Zr3GaC2 [P63/mmc], neutral Zr-on-Ga antisite, 36-atom cell, from the pure elements by HSE (remark: doubtful: it includes the strain energy of another functional's geometry) -> formation enthalpy 2.13 eV
(100)-oriented CdHg4SSe4 surface [I-4m2, No. 119], d_slab = 6.4 Å by HSE -> calculated minimum direct band gap 1.572 eV
NiTa2O6 [P4_2/mnm, No. 136], Ag_Ta, on 1 of 8 sublattice sites by GGA-PBEsol (remark: doubtful: the moment doesn't fit the electron count, so bands are partly filled on this k-mesh) -> total spin magnetic moment of the cell 5.708 μ_B, largest single-site spin moment (m_max) 1.520 μ_B
(010)-oriented V5Ni surface [Cmmm, No. 65], d_slab = 18.1 Å by GGA-PBEsol -> density of electronic states g(E) within roughly 0.2 eV on either side of the Fermi level 1.372 states/eV per atom
CaRh3O4 [Pm-3n, No. 223], neutral Ca_Rh, 32-atom supercell by r²SCAN -> average outward breathing displacement of the defect's nearest neighbours 0.133 Å, largest displacement magnitude among host-lattice atoms 0.133 Å
Ti5Sn3 [P6_3/mcm, No. 193], Lu_Ti (8-fold site), on 1 of 20 sublattice sites by SCAN+rVV10 -> density of electronic states g(E) within roughly 0.4 eV on either side of the Fermi level 0.857 states/eV per atom
(101)-oriented Rh5Zn4Si surface [P4/mmm, No. 123], d_slab = 11.6 Å by N12 -> density of electronic states g(E) within roughly 0.2 eV on either side of the Fermi level 0.556 states/eV per atom
AsNO [Cc, No. 9] by r²SCAN (remark: doubtful) -> hole effective mass mh* harmonically averaged over directions 2.207 m_e
Cu2CdSiS4 [I-42m], (100) surface, 13.5 Å film by PET-MAD-S 1.6 (machine-learned potential) -> E_surf 0.90 J m-2
AgSnBi [F-43m, No. 216], Au_Ag, dopant: Au, 25% by GGA-PBEsol (remark: doubtful) -> density of electronic states g(E) within roughly 0.4 eV on either side of the Fermi level 0.328 states/eV per atom
(100)-oriented CdS surface [P4_2/mnm, No. 136], d_slab = 10.6 Å by HISS -> calculated VBM–CBM gap 2.93 eV; vs measured: bulk CdS (phase not stated): band gap 2.4 eV (direct, bulk)
La3Pd3PtGa4 [Imm2] by GGA-PBEsol -> V/N 20.8 Å3/atom
SrPtIn [P-62m] by SevenNet-0 (machine-learned potential) -> G_Hill 19.06 GPa, modulus of elasticity (Hill average) 52.28 GPa, C11 93.46 GPa, C12 51.84 GPa, C13 60.31 GPa, C33 78.61 GPa
(010)-oriented La2S3 surface [C2/m, No. 12], d_slab = 6.3 Å by HSE -> E_surf 0.45 J m-2
scheelite-type CaMoO4, Hf_Ca, on 1 of 4 sublattice sites by r²SCAN+rVV10 (remark: doubtful: the result may have an error that comes from the set-up or the analysis) -> largest single-site spin moment (m_max) 0.483 μ_B
Ba4CaZn, (101) film, ~8 Å thick, indexed on the ordered crystal's axes by HSE12 -> calculated VBM–CBM gap 0.00 eV